Computed values

Compound  Symmetry  Method  Remark  Energy difference ΔE with respect to the Cmcm phase [meV per atom]
ZrSi  F-43m  PET-OMAD-S (machine-learned potential)  -  1501
NbSi  P213  WC  doubtful: it includes the strain energy of another functional's geometry  103.6
InVO4  Pnc2  PET-OMat-S (machine-learned potential)  -  68.33
CoB  I41/amd  MACE-MPA-0 (machine-learned potential)  -  -5.61
NiB  I41/amd  PET-OMat-S (machine-learned potential)  -  0.33
HfSi  P63/mmc  SevenNet-l3i5 (machine-learned potential)  -  794.8
MgSO4  Pmn21  DFT (LDA)  -  26.99
ZrSi2  I4/mmm  hybrid DFT (HSE06)  doubtful: it includes the strain energy of another functional's geometry  322.4